formula	space group	system	functional	remark	result
AuK3O (100) surface	Pm-3m	K2O termination above KAu, from the bulk band edges	HSE	-	EA 1.77 eV
Ru2Ge3	Pbcn	neutral vacant Ge site, site 8d at 0.17 0.07 0.59, Ge-rich	r²SCAN	-	formation enthalpy 2.93 eV
zincblende GaAs	F-43m	defect pair of an O dopant on an As site and a Te dopant on an As site	r²SCAN	-	binding energy (O_As⁺¹ + Te_As⁺¹ → (O_As–Te_As)⁺², energy released on pairing) -0.13 eV
Mg2PN3	Cmc21	N and P on each other's sites, charge: 0	r²SCAN	-	formation energy of a pair of neighbouring anti-site defects 9.57 eV
ordered MgSe0.5S0.5	R-3m	N dopant on a Se site	HSE	further charges may be stable	E(0/−1) - E_VBM 0.04 eV; E_CBM - E(0/−1) 2.85 eV
beta-Ga2O3	-	defect pair of a Cl dopant on an O site and a Fe dopant on a Ga site	HSE	-	E(+1/0) - E_VBM 3.04 eV; E_CBM - E(+1/0) 1.14 eV
Ta2CoAl3	R-3m	(01-12) surface, ending in Ta over CoAl and, on the other side, ending in 2 Al over Ta	r²SCAN	-	average surface formation energy 2.63 J m-2; isotropic part of the mean tensile surface stress 3.2 N/m
theta-Al2O3	C2/m	aluminum–oxygen divacancy	HSE	another spin is within 0.1 eV	magnetic moment (q = +2) 3 Bohr magnetons
Cu10Te4S13	Cm	F dopant on a S site, site 4b at 0.37 0.37 0.52	r2SCAN with HSE06 band edges	further charges may be stable	E(+1/−1) - E_VBM 0.65 eV; E_CBM - E(+1/−1) 0.60 eV
La2NBr2F	Ibam	vacant F site	DD-RSH-CAM	-	E(+1/0) - E_VBM 2.81 eV; E_CBM - E(+1/0) 1.75 eV; E(0/−1) - E_VBM 3.80 eV; E_CBM - E(0/−1) 0.75 eV
Li2O	Fm-3m	vacant O site	r2SCAN with HSE06 band edges	further charges may be stable	0–0 transition energy for hole capture starting from charge state 0 3.79 eV; Franck–Condon shift for hole capture at charge 0 0.98 eV; average phonon energy for hole capture in charge state 0 78 meV; HR factor S, lower limit (h⁺ capture, charge state 0) 12.6; classical NMP hole-capture barrier (initial charge state 0) 2.02 eV; emission peak energy for radiative hole capture in charge state 0 2.81 eV
GaMg2AgS4	I-42m	vacant S site	DD-RSH-CAM	-	E(+2/0) - E_VBM 1.94 eV; E_CBM - E(+2/0) 2.17 eV; E(0/−1) - E_VBM 3.75 eV; E_CBM - E(0/−1) 0.36 eV
ordered W0.5Mo0.5Se2	P-6m2	F dopant on a Se site, site 2i at 2/3 1/3 0.37	r2SCAN+rVV10 with HSE06 band edges	-	E(+1/0) - E_VBM 0.53 eV; E_CBM - E(+1/0) 0.89 eV; E(0/−1) - E_VBM 1.35 eV; E_CBM - E(0/−1) 0.07 eV
PbTi2C MAX phase (10-10) surface	-	Pb (out of Ti2Pb) termination above 2 Ti (out of Ti2Pb) and 2 C	r²SCAN	-	perpendicular relaxation of the outermost lead atoms away from the slab's central plane 0.20 Å
CdP2	Pna21	S on P's site, site 4a at 0.01 0.73 0.15	r2SCAN with HSE06 band edges	-	spectral width of the emission at T = 300 K (h⁺ capture, initial q = 0) 0.39 eV
InP0.067N0.933	P63mc	random alloy	r²SCAN	-	average nearest-neighbor distance d(In–N) 2.17 Å; average nearest-neighbor distance d(In–P) 2.45 Å
ordered ZnTe0.5Se0.5	P-4m2	-	r2SCAN+rVV10	-	cell volume per atom 25.2 Å³/atom
Sc0.25Y0.75VO4	I41/a	random alloy	r²SCAN	-	ΔEf -3.22 eV/atom
monoclinic HfO2	-	defect pair of a N dopant on an O site and a vacant O site	HSE	N_O–v_O(+6) may not be converged	magnetic moment (q = +6) 1 Bohr magnetons
Zr2WO4(PO4)2	Pbcn	C on O's site, site 8d at 0.07 0.35 0.87	r2SCAN with HSE06 band edges	-	N_unpaired (q = -2) 0.00
half-Heusler SnCoTa (110) surface	-	SnCoTa termination above SnCoTa	r²SCAN	-	specific surface energy 2.42 J m-2
RuGaO4 (001) surface	P21/c	2 O termination above GaRu	r²SCAN	-	perpendicular relaxation of the outermost oxygen atoms away from the slab's central plane -0.03 Å
In2CuAgSe4 (001) surface	I-4	a half layer of CuIn termination above 2 Se, from the bulk band edges	r2SCAN+rVV10	-	EA 4.52 eV
GaCdON	Pca21	C dopant on a N site, in equilibrium with the phases into which the crystal would decompose	r2SCAN with HSE06 band edges	further charges may be stable	defect formation energy E^f for a mid-gap Fermi level 3.75 eV
Cd3Se2S (010) surface	Cc	Cd2Se2 termination above Cd2SeS, from the bulk band edges	HSE	-	EA 4.70 eV
Ho4Ba3O9 (0001) surface	R32	Ho termination above 3 O, from the bulk band edges	HSE	4f levels left out	EA -2.02 eV
NbSc6O12 (21-34) surface	R-3	O termination above Sc6NbO10	r²SCAN	-	perpendicular relaxation of the outermost oxygen atoms away from the slab's central plane 0.27 Å
C3H12Li2N6O7S (100) surface	C2/c	H termination above O, from the bulk band edges	HSE	-	ionization potential 7.28 eV
K2MoO4	C2/m	(100) surface, ending in K over O, 2 O, K and MoO, from the bulk band edges	r²SCAN	-	EA 0.28 eV
antifluorite Be2C	-	vacant C site	DD-RSH-CAM	further charges may be stable	E(+2/+1) - E_VBM 1.68 eV; E_CBM - E(+2/+1) 0.39 eV
SnSrTeO6 (2-1-12) surface	P312	O termination above O and SrSnTeO2, from the bulk band edges	r²SCAN	-	EA 3.65 eV
anti-Th3P4-type Yb4As3 (100) surface	-	a half layer of As termination above 2 Yb	r2SCAN+rVV10	-	specific surface energy 1.36 J m-2